compound & symmetry & functional & remark & energy of mixing from Sr6TiO8 and Ba6TiO8 in the Fm-3m structure [meV/atom] \\
\hline
Ba₂Sr₄TiO₈ & I4/mmm, tetragonal & HSEsol & doubtful: it includes the strain energy of another functional's geometry & 31.93 \\